First-principles data

Within PBEsol ΔSCF on r2SCAN+rVV10 geometries, an Al atom (bonded to 3 Br, and to 3 O of the surface) of intact adsorbed AlBr3 on hydroxylated α-Al$_{2}$O$_{3}$(0001) (15.3 bridging OH/nm²) (adsorbate coverage of 0.73 per nm²) (remark: not checked against measurements) is found to have a XPS chemical shift of Al 2p3/2 vs. Al bonded to 3 Br in AlBr$_{3}$(g) of -3.55 eV. The model's 4 Pt atoms bonded to nine Pt in the electrode in a stack of monoclinic HfO2(010) between Pt(111) electrodes was studied in PBEsol on r2SCAN geometries (remark: atoms' shifts narrowly missed their lab check; one small model of the interface), where its mean initial-state Pt 4f CLS relative to the average BE in the electrode interior equals -0.45 eV, its lowest platinum 4f core-level binding-energy shift (initial state) from the average over the interior of the electrode equals -0.64 eV and its maximum initial-state Pt 4f core-level shift relative to the mean line inside the electrode equals -0.28 eV. WOF4 adsorbed on α-cristobalite SiO2(101) with 4.9 single silanols per nm² (coverage 0.61 per nm², intact) was studied in HSE06-D3//r2SCAN+rVV10 (remark: the same calculation in r2SCAN+rVV10 missed its lab check), where its ΔE$_{ads}$ (negative means binding) equals -1.09 eV. The reaction [C8H17S]* + Hf(NMe2)4 → NMe2* + [C8H17S]Hf(NMe2)3 (Hf(NMe2)4 = tetrakis(dimethylamido)hafnium) at a full inhibitor layer of 1-octanethiol (bound by OctSH → C8H17S* + ½ H2; 6.1 per nm²) on bare (111) face of copper (simulation cell cross-section 1.48 nm²) was studied in rev-vdW-DF2//r2SCAN+rVV10 (remark: not checked against measurements; a surface atom is drawn up, over an unknown barrier; an inhibitor lifts off the surface, over an unknown barrier; from a constrained structure, not a true saddle), where its transition-state energy relative to the separated reactants equals 3.37 eV and its activation barrier relative to the adsorbed state equals 3.82 eV.